Computed values

At the LAK on r2SCAN geometries level, a Ga atom (neighbours O at 1.85, 1.90, 1.99, 2.04 and 2.29 Å; H at 1.84 Å; nearest metal Ga at 2.77 Å; 1.84 Å from the defect) with the most spin in its sphere at an O vacancy holding two H (charge +1; as H2; the missing O was bonded to 3 Ga; nearest metals Ga at 2.2 Å, Ga at 2.2 Å, Ga at 2.5 Å, In at 3.5 Å and Ga at 3.7 Å) in a-InGaO (In:Ga = 1:5) (remark: not checked against measurements; a learned potential made the glass; it may ionize in a larger cell; the isotropic part lacks core polarization; this form is never the stable one in HSE06) shows an isotropic ⁶⁹Ga hyperfine coupling of 1261 MHz, a principal ⁶⁹Ga hyperfine value (smallest in size) of 1214 MHz, a principal ⁶⁹Ga hyperfine value (middle in size) of 1220 MHz and a principal ⁶⁹Ga hyperfine value (largest in size) of 1349 MHz.

According to r²SCAN, a Ga atom (neighbours O at 1.86, 1.86, 1.87 and 1.89 Å; nearest metal Zn at 3.01 Å; 2.33 Å from the defect) at an O vacancy (charge +1; the missing O was bonded to 2 Ga and 1 Zn; nearest metals Zn at 1.8 Å, Ga at 1.9 Å, Ga at 2.3 Å, Zn at 2.8 Å and Ga at 3.4 Å) in a-GaZnO (Ga:Zn = 1:2) (remark: not checked against measurements; a learned potential made the glass; it may ionize in a larger cell; this method's Ga and In couplings were 30 to 70% too small in two measured radicals; the isotropic part lacks core polarization; this form is never the stable one in HSE06) has an isotropic ⁶⁹Ga hyperfine coupling of 72.9 MHz, a principal ⁶⁹Ga hyperfine value (smallest in size) of 71.1 MHz, a principal ⁶⁹Ga hyperfine value (middle in size) of 71.6 MHz and a principal ⁶⁹Ga hyperfine value (largest in size) of 75.8 MHz.

At the r²SCAN level, a Ga atom (neighbours O at 1.81, 1.82, 1.84 and 1.89 Å; nearest metal Zn at 2.79 Å; 4.6 Å from the defect) at an O vacancy (charge +1; the missing O was bonded to 1 In, 1 Ga and 1 Zn; nearest metals Ga at 1.7 Å, In at 2.1 Å, Zn at 2.4 Å, In at 3.5 Å and In at 3.5 Å) in amorphous In-Ga-Zn oxide (In:Ga:Zn = 1:1:4) (remark: not checked against measurements; a learned potential made the glass; it may ionize in a larger cell; this method's Ga and In couplings were 30 to 70% too small in two measured radicals; the isotropic part lacks core polarization; this form is never the stable one in HSE06) shows an isotropic ⁶⁹Ga hyperfine coupling of 90.0 MHz, a principal ⁶⁹Ga hyperfine value (smallest in size) of 85.0 MHz, a principal ⁶⁹Ga hyperfine value (middle in size) of 85.0 MHz and a principal ⁶⁹Ga hyperfine value (largest in size) of 100 MHz.

At the HSE06 on r2SCAN geometries level, a Ga atom (neighbours O at 1.86, 1.88, 1.89 and 1.90 Å; nearest metal Ga at 2.95 Å; 4.06 Å from the defect) at an O vacancy (charge +1; the missing O was bonded to 3 Ga; nearest metals Ga at 1.9 Å, Ga at 2.1 Å, Ga at 2.2 Å, Zn at 2.9 Å and Ga at 3.0 Å) in amorphous Ga-Zn oxide (Ga:Zn = 5:1) (remark: not checked against measurements; a learned potential made the glass; it may ionize in a larger cell; this method's Ga and In couplings were 30 to 70% too small in two measured radicals; the isotropic part lacks core polarization; this form is never the stable one in HSE06) shows an isotropic ⁶⁹Ga hyperfine coupling of 129 MHz, a principal ⁶⁹Ga hyperfine value (smallest in size) of 126 MHz, a principal ⁶⁹Ga hyperfine value (middle in size) of 126 MHz and a principal ⁶⁹Ga hyperfine value (largest in size) of 134 MHz.